When tetragonal Sc2Pb2O5 in #123 (on the lattice of Ba2Sc2O5) is calculated with MN12-SX, the calculated minimum direct energy gap is 1.928 eV.

When Al7Sb5As2 in R3m (-2% biaxial strain in the (0001) plane) is calculated with TPSSh, the calculated minimum direct energy gap is 1.351 eV.

We ran TASK on orthorhombic HfSi6C7 in #44 and found that its calculated minimum direct energy gap is 1.367 eV.

When tetragonal AlInNa2Se4 in #82 is calculated with WC, the calculated minimum direct energy gap is 1.869 eV.